At the r2SCAN on HSE06 geometries level, a complex of O-site C and Al-site Zn in α-alumina [#167] (charge -1, spin 1, about C1 symmetry, nucleus: O with 3 Al at 1.81 to 1.97 Å and 1 Zn at 2.16 Å, 2.64 Å from the atom with the most spin) shows a quadrupole coupling eQVzz/h of ¹⁷O of 2.03 MHz and a net spin on the atom (in its Voronoi cell) of 0.077 electrons.

At the r²SCAN level, Ta diffusing by the vacancy mechanism in hexagonal molybdenum monocarbide (MoC) [#187] (Mo-site substitutional–vacancy pair, vacancy also on the Mo site) (remark: not checked against measurements; activation energies built on it missed their lab check) shows a migration barrier (within the (001) plane) of 3.05 eV, a upper bound on the migration barrier (in all three dimensions) of 3.25 eV and a top of the highest hop in which the guest moves (above the lowest guest-vacancy pair) of 2.59 eV.

According to r2SCAN+rVV10, the band of the symmetric N-C stretch of CH3 bonded to N (one mode per cell) at the reacting site before the step NMe2* → NMe* + CH3* (earlier: NMe2 is adsorbed alone) on bare molybdenum (110) substrate (computational cell 1.1 nm² in area) (remark: not checked against measurements) has an infrared intensity (per cell, field normal to the surface) of 8.7 km/mol.

According to r2SCAN+rVV10//rev-vdW-DF2, adsorbed N2O → adsorbed N2 + adsorbed O on Ru(0001) bearing 1.9 adsorbed chd per nm² (1.59 nm² cell, chd: 1,3-cyclohexadiene) (remark: the same calculation in rev-vdW-DF2 missed its lab check on clean surfaces' barriers) has an activation barrier from the adsorbed reactant of 0.33 eV, a reverse activation barrier from the separately adsorbed products of 2.89 eV and an energy of the transition state relative to the gas-phase reactant of -1.50 eV.

According to HSE06//r2SCAN+rVV10, initially bare m-WO3(001) after adsorption of 0.9 HF/nm² (periodic surface cell, 1.08 nm² in area) has a shift of the vacuum level from the unmodified surface (against the potential deep in the slab) of 0.00 eV.

According to HSE06 on r2SCAN geometries, an O atom (bonded to 1 In and 2 Ga at 1.91 to 2.15 Å) in non-crystalline In–Ga–Zn oxide with [In]:[Ga]:[Zn] = 1:2:1 (melt-quench model no. 8, without defects) (remark: such values missed their lab check; a learned potential made the glass) has a quadrupole coupling C_Q of ¹⁷O of 7.00 MHz.

At the HSE level, Hf-site Mn in zircon-type hafnium silicate (charge -2, spin 5/2, about D2d symmetry, nucleus: O with 1 Si at 1.63 Å and 2 Hf at 2.07 to 2.33 Å, 4.57 Å from the atom with the most spin, mean of 4 alike) shows a principal ¹⁷O hyperfine value (smallest in size) of -0.25 MHz, a principal ¹⁷O hyperfine value (middle in size) of -0.26 MHz, a principal ¹⁷O hyperfine value (largest in size) of -0.66 MHz and a core-polarization part of the isotropic ¹⁷O hyperfine coupling of 0.02 MHz.

According to optB86b-vdW, MoSSe bilayer on the AbA BcB-to-AbA CaC sliding path, upper layer S-Mo-Se and lower layer Se-Mo-S (bottom to top) (compressive normal stress of 1 GPa across the layers, letters run bottom to top, capital letters denote anions) (remark: not checked against measurements; sensitive to the choice of valence shells) has an energy of a shear domain wall (Frenkel-Kontorova model) of 1.108 eV/nm, an energy of a tensile domain wall (Frenkel-Kontorova model) of 1.778 eV/nm and a width of a tensile domain wall (Frenkel-Kontorova model) of 5.17 nm.

According to harmonic transition-state theory on rev-vdW-DF2, the reaction Ni(iPr-amd)2* → Ni(CH3CH(CH3)NC(CH2)NCH(CH3)CH3)(iPr-amd)* + H* on Ni/Si-terminated NiSi(111) precovered with 1.3 N(CH3)2 per nm² (1.54 nm² cell, iPr-amd: N,N'-diisopropylacetamidinate) (remark: this method missed its lab check on clean surfaces' barriers; may be too fast, as any rise to the separated fragments isn't counted) has a log10 of the reaction probability per collision from the gas (300 °C, if the layer doesn't block it) of 0.0.

According to r2SCAN molecular dynamics, the recoil ejection of F from the surface of F-modified a-HfO2 (O → 2 F, 0.8 per nm²), initially bare (F atom 0.57 Å below the topmost atom, with 2 F-Hf bonds to the surface, 9.467 eV recoil along the outward surface normal, 1.19 nm² cell, 0 K, single trajectory) (remark: the fragment may still share charge with the slab where its flight was stopped; a learned potential made the glass) has a kinetic energy of the F along the normal (at 50.77 fs) of 2.50 eV and a kinetic energy of the F along the normal (at 60.87 fs) of 2.23 eV.

At the ωB97X-D3(BJ) level, the gas-phase formation of Si(NH2)4 and HF from SiF(NH2)3 and NH3 by protonolysis shows an activation entropy at 298 K and 1 bar (from separated reactants, singlet path) of -169.8 J/(mol K) and a zero-point contribution to the activation enthalpy (from separated reactants, singlet path) of 7.3 kJ/mol.

According to detailed balance with unit sticking on optB88-vdW//rev-vdW-DF2, Hacac adsorbed on Al/Cu-terminated η2-CuAl(001) (axes b < c < a) (Hacac: acetylacetone (enol)) (remark: the same calculation in rev-vdW-DF2 missed its lab check on binding energies) has a log10 of the desorption rate constant in s⁻¹ (200 °C) of -7.7, a log10 of the desorption rate constant in s⁻¹ (300 °C) of -3.0 and a log10 of the desorption rate constant in s⁻¹ (400 °C) of 0.3.

At the rev-vdW-DF2//r2SCAN+rVV10 level, the reaction Zr(Me2amd)3* + F* → Zr vacancy + ZrF(Me2amd)3(g) (Me2amd = N,N'-dimethylacetamidinate) at a top Zr atom (originally bonded to 6 F; already out on the surface, 6.4 Å from its lattice site) on fluorinated m-ZrO2(-111) with 18.0 F/nm² (reconstructed surface, 1.33 nm² cell) (remark: not checked against measurements; the surface has many rebuilt forms, and lower ones may exist; the surface is metastable, as it has a lower form) shows a desorption energy of the etch product of 3.26 eV.

At the r2SCAN+rVV10 level, rock salt-type GaN:Li,Hf (8.33% Li, 16.7% Hf, relative to all cations) (stress-free, Ga36Hf8Li4N48 SQS supercell, one configuration) shows a mean Bader charge of Ga of 1.72 e, a mean Bader charge of Li of 0.89 e, a mean Bader charge of Hf of 2.44 e and a mean Bader charge of N of -1.77 e.

According to r2SCAN+rVV10, rock salt-type AlN:Ca,Ge (25% Ca, 25% Ge, relative to all cations) (stress-free, Al24Ca12Ge12N48 SQS supercell, one configuration) has an effective coordination number of N of 4.0 and a mean bond length of N of 2.012 Å.

According to r²SCAN, an O atom (bonded to 3 Ga; 3.76 Å from the defect) at an O vacancy (charge 0; the missing O was bonded to 4 Ga; nearest metals Ga at 1.9 Å, Ga at 1.9 Å, Ga at 2.4 Å, Ga at 2.8 Å and Ga at 3.1 Å) in a-In-Ga-O (cation ratio In:Ga = 1:5) (remark: such values missed their lab check; a learned potential made the glass; includes a lasting rearrangement of the glass) has a quadrupole coupling C_Q of ¹⁷O of 4.44 MHz and a field-gradient asymmetry η of 0.58.

At the HSE06 on r2SCAN geometries level, an O atom (bonded to 2 In and 1 Zn; 3.69 Å from the defect) at an O vacancy holding one H (charge +1; as H on metal; the missing O was bonded to 2 In and 2 Zn; nearest metals Zn at 2.2 Å, Zn at 2.3 Å, In at 2.3 Å, In at 2.6 Å and In at 3.0 Å) in a-In-Zn-O (cation ratio In:Zn = 2:1) (remark: such values missed their lab check; a learned potential made the glass) shows a quadrupole coupling C_Q of ¹⁷O of 4.90 MHz.

According to transition-state theory on r2SCAN+rVV10, the reaction SiCl4(g) → SiCl3* + Cl* (dissociative adsorption; SiCl3 goes to the Ge rest atom and Cl to the Ge adatom) at an adatom and the nearest rest atom (bare Ge and bare Ge) on clean (111) surface of germanium in its 2×2 adatom reconstruction (slab model with a 1.66 nm² lateral cell) (remark: this method missed its lab check on barriers) has a log10 of the rate of crossing the barrier in s⁻¹ (from the gas at 1 Torr, per free site, 300 °C) of -0.5, a log10 of the rate of crossing the barrier in s⁻¹ (from the gas at 1 Torr, per free site, 400 °C) of -0.2, a log10 of the rate of crossing the barrier in s⁻¹ (from the gas at 1 Torr, per free site, 500 °C) of 0.0, a log10 of the rate constant of crossing the barrier in s⁻¹ (from the adsorbed state, 300 °C) of 6.5, a log10 of the rate constant of crossing the barrier in s⁻¹ (from the adsorbed state, 400 °C) of 7.3 and a log10 of the rate constant of crossing the barrier in s⁻¹ (from the adsorbed state, 500 °C) of 7.8.

At the r²SCAN level, P on Te's site next to a vacancy of Te in zinc-blende CdTe [F-43m] (charge +1, atom: P with 4 Cd at 2.46 to 2.54 Å, part of the defect) shows a Bader charge of P (ground state) of -0.77 e.

At the RPBE//rev-vdW-DF2 level, atomic C adsorbed on Al-terminated γ-TiAl(110) precovered with 13.9 N per nm² (slab area 1.37 × 10⁻¹⁴ cm² per cell) (remark: the same calculation in rev-vdW-DF2 missed its lab check on clean surfaces; the surface itself rearranges; the layer rearranges into a higher form than its reference, and a lower one may exist; the layer has a lower arrangement that the search missed; may include a further rebuilding of the surface) shows a formation energy (against CH4(g) and H2(g)) of 0.70 eV and a change in adsorption energy from the clean surface (positive if weaker) of -0.94 eV.

According to r2SCAN+rVV10//rev-vdW-DF2, the loss of one H atom from adsorbed HCHO to the Ir(111) surface, leaving HCO* and H*, at a CO precoverage of 7.8 per nm² (slab area 1.03 × 10⁻¹⁴ cm² per cell) (remark: the same calculation in rev-vdW-DF2 missed its lab check on clean surfaces' barriers; the layer rearranges into a higher form than its reference, and a lower one may exist; the saddle is mainly another motion than the bond's breaking; the clean surface's value is doubtful) has an energy of the transition state less that on the clean surface, both relative to the gas of 0.31 eV.

At the level of a mean-field microkinetic model on RPBE//rev-vdW-DF2 (worse than guessing on published processes), [RhCl(CO)2]2 + H2 thermal ALD of Rh on an Rh(100) substrate (doses: 10 Pa for 2 s then 100 Pa for 10 s, with 5 s purges) (remark: this model missed its lab check; the model has no sink for the precursor's carbon, so any that stays limits growth; no sign that the precursor is stable) shows a highest temperature of the ALD window (scanned from 50 to 400 °C) of 175 °C.

According to PBE0-D3(BJ)/SMD//B3LYP-D4, the aqueous cleavage of the In-As bond of In(OH)2(H2O)-AsH2 (a cluster model of InAs) by HF (1 further explicit water, etchant at 1 mol/L, a path on which the metal first binds the new group) (remark: this method missed its lab check; the change with temperature is unreliable; the metal has fewer neighbors than in many solids, so may react far more easily than its film; the metal may hold too few waters; ωB97M-V's barriers on metals are below measured ones) has a log10 of the Eyring rate per bond in s⁻¹ (80 °C, 1 mol/L of etchant) of -0.9.

According to HSE06+D3(BJ), an O vacancy near the a-SiO2/monolayer-MoS2 interface (within a-SiO2, 3.5 Å beyond interface 2, first shell of 2 Si) (remark: one site in one model; a metastable level; includes a wider rearrangement of the stack; not converged with the cell's size; this method missed its lab check) has a vertical level above valence band of monolayer MoS2 (charge +1 to +2) of -0.36 eV, a relaxation energy after the vertical transition (charge +1 to +2) of 1.07 eV and a mass-weighted displacement ΔQ between the charge states (+2/+1) of 4.9 amu^½ Å.